With phonons alone in PBEsol, at 300 K, we obtain for PdSn4 (Ccce) an electron MFP at room temperature of 8.6 nm.